| formula | symmetry | method | lattice constant a [Å] | lattice constant c [Å] | density [g/cm³] | mean distance to the nearest neighbour [Å] | mean distance from Na to its 3 nearest neighbours [Å] | lab value |
|---|---|---|---|---|---|---|---|---|
| Na2O | P42/mnm, #136 | HSE06 | 5.206 | 3.643 | 2.085 | 2.282 | 2.292 | Na2O (fluorite, Fm-3m): density = 2.39 g/cm³ (X-ray) |